Calculated properties

formula	symmetry	system	method	result
rhombohedral InSc<sub>3</sub>O<sub>6</sub> (indium scandium oxide)	R3	biaxial ε<sub>∥</sub> = +2%, (0001) plane	PBE	elastic strain energy 9.635 meV atom⁻¹; mean in-plane normal stress in the tension-positive convention 6.414 GPa
rhombohedral HgPbSSe	R3m	at 3 gigapascals	rev-vdW-DF2	V/N 30 Å³/atom